HISS run on an As dangling bond (backed by two Ga) with S in place of the As near the interface of Al2O3 on As-terminated GaAs(001), 0.7 Å into the GaAs from interface 1, the upper As-terminated (001) face of GaAs against Al2O3 (remark: one site in one model; shallow levels aren't counted; the carrier is trapped on other atoms nearby) finished: charge state with minimum formation energy at the GaAs VBM = 1 e, stable defect charge state at EF = EC of GaAs = 0.00 e